Calculated properties

a coherent, periodic (111) multilayer of perovskite-phase SrTiO₃ and SrSnO₃ (period of 3 + 1 cation planes, relaxed to zero stress) was studied in PBEsol (remark: not checked against measurements), where its ΔE vs. 0.75 SrTiO₃ (perovskite) + 0.25 SrSnO₃ (perovskite) equals 38.7 meV per formula unit.